{"formula": "Sr2Zn3O5", "sg": "Immm", "xc": "HSE06", "net moment [μB per atom]": 0.00}
{"formula": "Al2PtNi", "sg": "P4/mmm", "xc": "r2SCAN", "spin polarisation of the current, negative for the minority spin [%]": 0.00, "lowest plasma frequency of any direction [eV]": 6.70, "highest plasma frequency of any direction [eV]": 7.29, "resistivity times mean free path [10⁻¹⁶ Ω m²]": 8.4, "resistivity times mean free path, along the best axis [10⁻¹⁶ Ω m²]": 8.3, "resistivity times mean free path, along the worst axis [10⁻¹⁶ Ω m²]": 8.8}
{"formula": "AlCo2Fe2", "sg": "R-3m", "case": "(01-15) surface plane", "xc": "PET-MAD, on structures that it relaxed and DFT didn't", "remark": "on (01−15), with the saddle 0.27 eV below the gas", "barrier to splitting gaseous H2O by a learned potential, which relaxed the structures [eV]": 0.00}
{"formula": "CoLa8BaSi6O26", "sg": "P3", "xc": "r2SCAN+U", "remark": "the magnetic order is undecided", "largest atomic moment [μB]": 2.69, "magnetisation [T]": 0.06, "lead of parallel spins over the best other order [meV per magnetic atom]": 0.0}
{"formula": "mercurous tungstate (Hg2WO4)", "sg": "C2/c", "xc": "HSE06", "calculated least direct gap [eV]": 3.14, "density [g/cm³]": 9.17, "energy above competing phases [meV/atom]": -30}
{"formula": "InBiTe", "sg": "P-3m1", "xc": "r2SCAN+rVV10", "density [g/cm³]": 6.83, "cohesive energy [eV/atom]": 2.81, "states at Fermi level [per eV per atom]": 0.036}
{"formula": "Cd3Y", "sg": "Cmcm", "xc": "PBEsol", "shear modulus [GPa]": 26, "Young's modulus [GPa]": 68}
{"formula": "BaPdTeO6", "sg": "P312", "xc": "HSE06", "calculated least direct gap [eV]": 3.32}
{"formula": "monocalcium aluminate (CaAl2O4)", "sg": "P21/m", "xc": "HSE06", "bulk modulus in HSE06 [GPa]": 168, "shear modulus in HSE06 [GPa]": 99, "Young's modulus in HSE06 [GPa]": 248}
{"formula": "columbite-type Ti2ZrO6", "xc": "r2SCAN", "mean surface energy of the equilibrium shape [J/m²]": 1.19, "share of the equilibrium shape on its main form of face [%]": 55, "flatness of the equilibrium shape": 1.22, "elongation of the equilibrium shape": 1.07, "sphericity of the equilibrium shape": 0.93, "formation energy of a 5 nm particle [eV per atom]": -3.364}
{"formula": "alpha-VSr2O4", "case": "(001) surface plane", "xc": "r2SCAN", "adsorption energy of whole H2 in r2SCAN [eV]": -0.09}
{"formula": "LiCuO", "sg": "I4/mmm", "xc": "r2SCAN", "density [g/cm³]": 4.26, "cohesive energy [eV/atom]": 4.07}
{"formula": "AlTa3C2", "sg": "P63/mmc", "case": "neutral vacancy on the C sublattice (VC), under carbon-rich conditions", "xc": "r2SCAN", "defect formation energy [eV]": 1.74}
{"formula": "SnAlAgSe4", "sg": "I-4", "case": "(110) surface plane", "xc": "r2SCAN+rVV10", "semilocal ionisation energy [eV]": 5.92, "semilocal electron affinity [eV]": 4.29}
{"formula": "Cr11Si24As", "sg": "F222", "xc": "r2SCANh", "largest atomic moment [μB]": 0.38, "magnetisation [T]": 0.03}
{"formula": "Cr3Si-type PtMo3", "case": "(310) surface plane", "xc": "r2SCAN", "surface energy [J/m²]": 2.93}